| Formula | Symmetry | System | Method | Remark | Result | experiment |
|---|---|---|---|---|---|---|
| Zr4Pd4In2BiSb | No. 82 | - | PET-OMAD-S (machine-learned potential) | - | shear modulus (Hill average) 50.27 GPa; Young's modulus (Hill average) 132.0 GPa; highest zone-centre vibration of the computed cell 207.2 cm⁻¹; energy of mixing from Zr2Pd2InSb and Zr2Pd2InBi in the I-42d structure 0.872 meV/atom; Poisson's ratio (Hill average) 0.313; longitudinal speed of sound in a polycrystal 4.580 km/s | - |
| Zr2TaGe6 | C222 | (001) surface, 6.9 Å film | r²SCAN | - | surface energy 1.58 J/m² | - |
| ScPdAg | No. 107 | - | r²SCAN | - | lattice constant a 3.450 Å; lattice constant c 8.905 Å; density 8.124 g/cm³; mean distance to the nearest neighbour 2.813 Å; shortest distance between two atoms 2.781 Å | - |
| BaScAsO5 | No. 15 | Ba_i^0, simulation box of 32 atoms | HISS | - | theoretical widest gap near the Fermi level 4.610 eV; theoretical gap between filled and empty levels 4.610 eV | - |
| AcPtI | - | neutral I-on-Pt antisite in a sheet, 24-atom cell | r²SCAN | doubtful: the moment doesn't fit the electron count, so bands are partly filled on this k-mesh | net spin moment of the cell 0.555 μB; largest spin moment on one atom 0.022 μB | - |
| FePt2Au(11-20) slab | No. 166 | 8.3-Å-thick slab | HSE12s | - | density of states within about 0.2 eV of the Fermi level 0.274 states/eV per atom; spin polarisation near the Fermi level -24.65 %; largest spin moment on one atom 3.573 μB | - |
| cadmium polonide | No. 216 | Cd_Po^0, 32-atom supercell, Cd-rich conditions | r2SCAN+rVV10 | - | formation energy 2.41 eV | - |
| VFeMo6B8 | Cm | - | r²SCAN | - | density of states within about 0.4 eV of the Fermi level 0.457 states/eV per atom; spin polarisation near the Fermi level -5.74 %; largest spin moment on one atom 2.564 μB | - |
| TaAu5(10-10) slab | No. 189 | 8.5-Å-thick slab | GGA-PBEsol | - | theoretical band gap 0.00 eV | - |
| ZrNb4TaGe4 | No. 83 | - | GGA-PBEsol | - | formation energy -0.55 eV per atom | - |
| Rb2Zn2OS2 | No. 12 | v_Rb^0, simulation box of 28 atoms | optB88-vdW | - | theoretical widest gap near the Fermi level 2.421 eV; theoretical gap between filled and empty levels 0.000 eV | - |
| Mg3Y3IrZn2 | No. 189 | - | GGA-PBEsol | - | density of states within about 0.2 eV of the Fermi level 1.143 states/eV per atom | - |
| chalcostibite copper antimony disulphide | - | - | HISS | - | theoretical widest gap near the Fermi level 1.919 eV; theoretical gap between filled and empty levels 1.919 eV | band gap = 1.5 eV (approximate) |
| zinc-blende indium monoarsenide | No. 216 | Pt_In, 1 in every 16 substituted | SCAN+rVV10 | doubtful: the moment doesn't fit the electron count, so bands are partly filled on this k-mesh | net spin moment of the cell 1.594 μB; largest spin moment on one atom 0.447 μB | - |
| Ti2NiPd3Si2Ge2 | No. 5 | - | PET-OMat-S (machine-learned potential) | - | transverse speed of sound in a polycrystal 2.084 km/s; elastic Debye temperature 281.9 K | - |
| AlPSe3 | No. 146 | 2D sheet, 1 ML | HSE06+D3(BJ) | - | theoretical band gap 1.34 eV | - |
| Ta2NbC3 | Cmcm | - | MACE-MPA-0 (machine-learned potential) | - | volume 11.3 Å³ per atom | - |
| TaMn4Rh | No. 216 | Ni_Rh, 1 in every 4 substituted | GGA-PBEsol | doubtful: the average over energy may be far from the value at the Fermi level itself, and can even change the other way | density of states within about 0.4 eV of the Fermi level 1.281 states/eV per atom | - |
| CsGdZnTe3 | No. 63 | P_Te (4-fold site), 1 in every 18 substituted | GGA-PBEsol | - | lattice constant a 4.323 Å; lattice constant b 16.78 Å; lattice constant c 11.44 Å; mean distance from the doped site to its 4 nearest neighbours 2.584 Å; change in volume per atom -2.360 % | - |
| anti-CdI2-type dititanium monoxide | - | N_O, 1 in every 9 substituted | vdW-DF3-opt2 | - | density of states within about 0.4 eV of the Fermi level 0.452 states/eV per atom | - |
| Na2RuF6 | P-31m | neutral F vacancy, 27-atom cell | HSE06 | - | density of states within about 0.4 eV of the Fermi level 0.005 states/eV per atom; net spin moment of the cell 7 μB; largest spin moment on one atom 2.020 μB | - |
| In2GaTe2Se | No. 5 | S_Se, 1 in every 5 substituted | HSE06 | - | density of states within about 0.4 eV of the Fermi level 0.327 states/eV per atom | - |
| U2PdS4 | No. 43 | - | HISS | - | theoretical widest gap near the Fermi level 1.287 eV; theoretical gap between filled and empty levels 1.287 eV; largest spin moment on one atom 1.868 μB | - |
| ordered In0.25Al0.75As | No. 115 | In_As^0 (site 2 of 5), 32-site supercell, all Δμ = 0 relative to the elemental phases | LDA | doubtful: it includes the strain energy of another functional's geometry | formation energy 2.32 eV | - |